Formula	Symmetry	System	Theory	Largest shift of a host atom [Å]
CaInAlF₆	P312, trigonal	Hᵢ× defect, 27-atom cell	HSE06	0.623
Ca₄Ti₄O₁₁	Pm, monoclinic	Liᵢ× defect, 38-atom cell	PBEsol	0.429